ωB97M-V//ωB97X-D3(BJ) predicts that gaseous CF2=CH (name: 2,2-difluorovinyl radical) has an E(anion//anion) − E(anion//neutral) of -0.64 eV.
HSE06 predicts that a monovacancy paired with an oxygen interstitial defect in Si-I (charge -1, spin 1/2, about C2v symmetry, nucleus: Si with 4 Si at 2.36 to 2.37 Å, 3.97 Å from the atom with the most spin, mean of 2 alike) (remark: rough, as it's sensitive to the k-mesh; the isotropic part lacks core polarization) has a ²⁹Si isotropic hf coupling (Axx + Ayy + Azz)/3 of -20.6 MHz and a ²⁹Si anisotropic HFCC A_aniso (A∥ = A_iso + 2A_aniso) of -3.10 MHz.
ωB97M-V//ωB97X-D3(BJ) gives formation of the MoH(CO)2⁻ product ion from gas-phase MoH(CO)3⁻ by CO loss (remark: not checked against measurements; unsure, as CCSD(T) disagrees; a ground state's spin is unsure) a ΔE_diss(0 K) of 2.62 eV.
PBE0-D3(BJ)//ωB97X-D3(BJ) predicts that the gas-phase dissociative electron attachment e⁻ + MoCp(OMe) → MoCp + OCH3⁻ (remark: not checked against measurements) has a minimum energy thermochemically required for the reaction at 0 K of 3.36 eV.
r²SCAN+rVV10 gives AlMeCl2 adsorbed on bare C54-TiSi2(001) (adsorbed without dissociation, 0.64/nm²) (remark: the thin slab distorts; the surface is metastable, as it has a lower form; at best metastable, as a reacted form is lower in r2SCAN+rVV10) a total Bader charge summed over the adsorbate atoms, net of nuclear charge of -0.08 e and a change in work function on adsorption (ΔΦ) of 0.21 eV.
PBE0-D3(BJ) gives gaseous MgCp(SiMe3) a molecular dipole of 0.53 D, an energy of the highest occupied molecular orbital of -6.08 eV, a calculated HOMO–LUMO gap of 5.73 eV, a zero-point vibrational energy (ZPVE) of 511.6 kJ mol⁻¹, a S°_298 of 489 J/(mol K) and a harmonic ν̃ of the most intense IR band of 800 cm-1.
ωB97M-V without VV10//ωB97X-D3(BJ) predicts that gaseous GeH(NH2)3 (name: triaminogermane) has a μ_tot of 1.00 D.
harmonic transition-state theory on RPBE//rev-vdW-DF2 gives scission of surface-bound CNH2 into surface-bound NH2 and a carbon adatom on the Hf/N termination of HfN(100) (remark: the program warned about an electronic state) a decadic logarithm of the forward rate coefficient in s⁻¹ at 200 °C of 8.9, a decadic logarithm of the forward rate coefficient in s⁻¹ at 300 °C of 9.7, a decadic logarithm of the forward rate coefficient in s⁻¹ at 400 °C of 10.2 and a log10 of the reverse rate constant in s⁻¹ at 300 °C, per site at unit coverages of 0.8.
RPBE predicts that the Rh/TaN/Rh via interface, fcc Rh(111) on both sides, with 3 atomic planes of Ta-terminated rock-salt TaN(111) (written from the bottom layer up, lattice-matched with 4:3:4 surface cells, strains up to 0.1%, close-packed rows misoriented by 30° at the lower interface and 30° at the upper, upper lead a twin of the lower) (remark: the same calculation in r2SCAN missed its lab check; an idealized interface) has an interface work of adhesion, TaN/top Rh of 5.16 J/m^2.
HSE06 on r²SCAN geometries predicts that an O atom (bonded to 1 In and 2 Zn at 1.92 to 2.05 Å) in amorphous indium-zinc oxide (1:1 In:Zn) (quenched sample no. 2, free of defects) (remark: such values missed their lab check; a learned potential made the glass) has a nuclear quadrupole coupling constant C_Q of ¹⁷O of 6.03 MHz.
r²SCAN+rVV10//rev-vdW-DF2 predicts that V3B2 (space group P4/mbm, tetragonal) (remark: not checked against measurements) has a heat of formation of -0.81 eV atom⁻¹. Experimentally, it has a formation enthalpy of -72.6 kcal/mol (298 K).
PBEsol gives Ti at the coincidence interface of Ir(111) with β-Si3N4(0001) (one solute atom per 1.60 nm², matched at 25:3 surface cells, rotated by 30°, Si3N4 strained by 3.2% and 3.2%) (remark: not checked against measurements; an idealized interface, with no sites tried inside the Si3N4) a ΔE_seg for the most stable segregation site, bulk Ir substitutional reference (negative = attractive) of -0.61 eV.
harmonic transition-state theory on r²SCAN+rVV10//rev-vdW-DF2 gives the fragmentation of Ta(CH3C(CH2)CH3)F4 into TaF4 and CH3C(CH2)CH3 (all adsorbed) on the aluminum-terminated (110) facet of Al3Ta (remark: the same calculation in rev-vdW-DF2 missed its lab check on barriers; the barrier may be too low, as DFT didn't follow the whole path) a decadic logarithm of the forward rate coefficient in s⁻¹ at 200 °C of 2.4, a decadic logarithm of the forward rate coefficient in s⁻¹ at 300 °C of 4.3, a decadic logarithm of the forward rate coefficient in s⁻¹ at 400 °C of 5.6 and a log10 of the reverse rate constant in s⁻¹ at 300 °C, per site at unit coverages of 4.3.
r²SCAN-D4/SMD//B3LYP-D4 gives the aqueous oxidation of the Si-Si bond of SiH(OSiH3)2-SiH3 (a cluster model of silicon's native oxide) by peracetic acid (with 3 extra water molecules treated explicitly, 1 mol L⁻¹ etchant, oxidation via a multistep mechanism) (remark: this method missed its lab check) a Gibbs free energy barrier at 25 °C (largest rise from the reactants or any preceding minimum) of 52.7 kJ mol⁻¹ and a decadic logarithm of the Eyring–Polanyi rate per bond in s⁻¹ at 25 °C with etchant at 1 mol dm⁻³ of 3.6.
LAK gives a stack of monoclinic HfO2(010) between Mo(110) electrodes (interface 1) (remark: one small model of the interface; the same calculation in HSE06 failed its lab check on electron barriers) a metal/oxide valence band offset, EF − EV(oxide) of 3.54 eV.
PBE0-D3(BJ) on r²SCAN+rVV10 geometries predicts that the reaction Si-O + H2O → Si-OH + H-O of one molecule with one Si-O bond in amorphous organosilicate dielectric (SiCOH) containing one -CH3 group per silicon atom (simulated as Si22C22O33H66) (a single typical 1.62 Å bond between the attacked Si (bound to 3 O, 1 C) and the leaving O (bound to 2 Si, bond angle 168°)) (remark: not checked against measurements; the glass is a bond-switching model) has a relative energy ΔE of the reactant complex (free gas + empty glass = 0) of -0.14 eV.
RPBE//PBE0-D3(BJ) gives the gas-phase reaction CH2CHCHCCCH2 → CH2CHCCCCH + H2 (remark: not checked against measurements) an enthalpy change for the reaction at 298 K of 142.7 kJ mol⁻¹.
PBE0-D3(BJ)//ωB97X-D3(BJ) predicts that gaseous BMe3(NH3) (name: amminetrimethylboron) (remark: not checked against measurements) has a vertical ionization potential of 9.35 eV and an adiabatic ionization energy of 8.29 eV.
LDA predicts that an SnS-type monolayer of GeS (at -2% strain along the zigzag axis with the other axis held, uniform polarization reversal at fixed lattice) (remark: not checked against measurements) has a ferroelectric switching barrier of 81.93 meV per 4-atom cell.
LDA predicts that monoclinic Hf0.5Zr0.5O2, space group P21/c, with Ti substituted on 3.12% of the cation sublattice (zero pressure, one Zr16Hf15TiO64 SQS) (remark: not checked against measurements) has an orientationally averaged ε∞ of 5.22.
PBE0-D3(BJ) gives the gas-phase reaction Cr(CO)5(N2) → Cr(CO)5 + N2 an interatomic distance from chromium to the nitrogen atom of the leaving ligand in the reactant of 1.973 Å, an overall Wiberg-Mayer bond order between the leaving ligand and the rest of the complex of 0.44, a relaxed force constant of the cleaved bond, before cleavage of 149 N/m, a Bader charge of the leaving ligand in the reactant of -0.15 e and a vertical bond dissociation energy, electronic energy only of 103 kJ mol⁻¹.
rev-vdW-DF2 predicts that the surface reaction CH3NCH2(ads) → CH2NCH2(ads) + H(ads) on the Mo/N-terminated (001) plane of β-Mo2N (remark: not checked against measurements; the program warned about an electronic state) has a reaction energy for separately adsorbed reactants and products of -0.16 eV.
r²SCAN+rVV10//rev-vdW-DF2 predicts that SiHN(CH3)2* dissociation to SiN(CH3)2* + H* over the Ru/Si-terminated CsCl-type RuSi(110) slab (remark: not checked against measurements) has a reaction energy for separately adsorbed reactants and products of -0.03 eV.
harmonic transition-state theory on RPBE//rev-vdW-DF2 gives decomposition of adsorbed CHCN to adsorbed CH and adsorbed CN on the Ni(111) surface a decadic logarithm of the forward rate coefficient in s⁻¹ at 200 °C of 5.4, a decadic logarithm of the forward rate coefficient in s⁻¹ at 300 °C of 6.7, a decadic logarithm of the forward rate coefficient in s⁻¹ at 400 °C of 7.7 and a log10 of the reverse rate constant in s⁻¹ at 300 °C, per site at unit coverages of 4.7.